DFT results

## a-In-Ga-O (cation ratio In:Ga = 1:2), O atom (bonded to 2 Ga; 3.29 Å from the defect) at an O vacancy holding two H (charge 0; as two H on metals; the missing O was bonded to 2 In and 1 Ga; nearest metals Ga at 1.9 Å, Ga at 2.7 Å, In at 2.9 Å, Ga at 3.2 Å and In at 3.3 Å)
LAK on r2SCAN geometries results
remark: such values missed their lab check; a learned potential made the glass; the sign means little, as η is near 1
NQCC C_Q for ¹⁷O: 4.90 MHz